DFT results

- a-SiO₂ with a surface fluorine concentration of 4.1 at./nm², etch step (*O)2SiF2 + CF4(g) → (*O)SiF3 + *OCF3 (CF4 breaking the Si-O back bond; once the site has reacted with 1 HF), fourfold-coordinated Si, initially 1.56/1.57 Å from its F neighbors and 1.60/1.60 Å from its O neighbors, 1.60 Å bond dissociates, 1.45 nm² simulation cell: r²SCAN+rVV10 (remark: one patch of a glass that a learned potential made; one site of one small amorphous model; the surface is metastable, as it has a lower form) length of the newly formed Si–F bond in the product 1.56 angstrom, length of the newly formed O–C bond in the product 1.35 angstrom